LDA predicts that CsCaCO3F (P-6m2, #187) (remark: doubtful: it includes the strain energy of another functional's geometry) has a heat of formation of -2.68 eV per atom.

HSE06 predicts that MgSnP2 (I-42d) has a theoretical band gap of 2.13 eV.

HSE06 gives BiNbO4 (C2/c, #15) a lowest zone-center optical phonon frequency (negative if imaginary) of 61.84 cm⁻¹.

HSE06 predicts that LiAgPb2I6 (R3, #146) (pressure: 4 GPa) has a theoretical min. direct gap of 3.345 eV.

MS2 gives HfPt3B (Pm-3m, #221) a mean atomic volume of 14.9 Å³ per atom.

PBEsol gives Ni6Zn2N (Fm-3m, #225) a bulk modulus K of 210 GPa.

N12 gives CdHgSeTe (Pm, #6) (under uniaxial strain of +1.6% in the [001] direction, other dimensions fixed) (remark: without LO-TO splitting) a maximum zone-center phonon frequency (no LO-TO splitting) of 159 cm⁻¹.

SevenNet-0 (machine-learned potential) predicts that RuPtO4 (Cmmm, #65) ((001) biaxial strain, ε = -1.2%) has a lowest zone-center optical phonon frequency (negative if imaginary) of 108.2 cm⁻¹.

SevenNet-l3i5 (machine-learned potential) predicts that MgCu2GeSe3Te (Cm) has a lowest zone-center optical phonon frequency (negative if imaginary) of 51.13 cm⁻¹.

PBEsol predicts that CrPb2 (P6222, #180) (remark: not the ground state) has a heat of formation of 0.60 eV per atom.

SevenNet-0+D3(BJ) (machine-learned potential) gives Li2TiO3 (Cmmm, #65) (remark: without LO-TO splitting) a maximum zone-center phonon frequency (no LO-TO splitting) of 635 cm⁻¹.

LDA gives RuSi (Immm, #71) a mean atomic volume of 13.0 Å³ per atom.

HSE06 gives BiSbO4 (I41/a, #88) a theoretical min. direct gap of 3.847 eV.

rVV10 predicts that PtGe3Se4Te4 (Cm, #8) has a bulk modulus K of 32 GPa.

PBEsol+SOC predicts that Na2AuBr (Fm-3m, #225) has a theoretical band gap of 0.98 eV.

BEEF-vdW gives TaTiN2 (P31m) an electronic DOS in a window of about ±0.4 eV centered on the Fermi energy of 0.416 states/eV per atom.